compound  symmetry  system  functional  remark  initial-state Cu 2p binding-energy shift from the perfect crystal (one atom 5.2 Å from the defect's centre) [eV]  initial-state Cu 2p binding-energy shift from the perfect crystal (one atom 5.7 Å from the defect's centre) [eV]
Cu2O  Pn-3m  Cl(O)-N(O), charge state 0  r2SCAN  such values missed their lab check, which had only other elements  0.17  0.19